LaIrO5 [P-1] / r2SCAN meta-GGA / magnitude of m_s(Ir) with SOC 0.50 μB